First-principles data

According to r2SCAN+SOC, a two-dimensional (2D) nanosheet of MoPtSe3Te (remark: doubtful) has a valence band maximum below the vacuum level of 5.56 eV. At the GGA-PBE level, a two-dimensional (2D) nanosheet of VSe2 (+2% in-plane biaxial strain) shows a valence band maximum below the vacuum level of 5.59 eV. At the GGA-PBE level, a two-dimensional (2D) nanosheet of GeCrTe3 (+3.6% in-plane biaxial strain) shows a valence band maximum below the vacuum level of 5.35 eV. According to DFT-LDA, a two-dimensional (2D) nanosheet of BiSbSTe2 (remark: doubtful) has a valence band maximum below the vacuum level of 5.38 eV. At the MS2 level, a two-dimensional (2D) nanosheet of BN (+1.5% in-plane biaxial strain) shows a valence band maximum below the vacuum level of 5.95 eV. At the DFT-LDA level, a two-dimensional (2D) nanosheet of CdI2 (+3% in-plane biaxial strain) shows a valence band maximum below the vacuum level of 6.58 eV. According to TPSS, a sheet of InS (-0.75% uniaxial strain in its plane, at right angles to a shortest lattice vector) has a valence band maximum below the vacuum level of 6.48 eV. At the HSE06@PBE level, a two-dimensional (2D) nanosheet of SnZrS4 shows a valence band maximum below the vacuum level of 7.12 eV. At the rev-vdW-DF2 level, a sheet of Sn2SSe (+1.2% uniaxial strain along a shortest lattice vector) (remark: doubtful) shows a valence band maximum below the vacuum level of 4.53 eV. According to HSE06@PBE, a two-dimensional (2D) nanosheet of AlInCdO4 (remark: doubtful) has a valence band maximum below the vacuum level of 6.09 eV. At the HSE level, a sheet of HfSe2 (+1% biaxial strain in its plane) shows a valence band maximum below the vacuum level of 6.07 eV. According to HSE03, a two-dimensional (2D) nanosheet of Mo2S3Se (remark: doubtful) has a valence band maximum below the vacuum level of 6.25 eV. At the RPBE level, a two-dimensional (2D) nanosheet of GeSSe (remark: doubtful) shows a valence band maximum below the vacuum level of 6.05 eV. According to GGA-PBEsol, a two-dimensional (2D) nanosheet of AsI3 has a valence band maximum below the vacuum level of 6.13 eV. According to DFT-LDA, a two-dimensional (2D) nanosheet of TiHfS6 (+2% in-plane biaxial strain) (remark: doubtful) has a valence band maximum below the vacuum level of 5.97 eV. According to GGA-PBE, a two-dimensional (2D) nanosheet of ZrSe2 has a valence band maximum below the vacuum level of 5.62 eV.